Simulation summary

vdW-DF3-opt1 gives CsRbHg2SbP (space group P-3m1) a calculated band gap of 0.00 eV.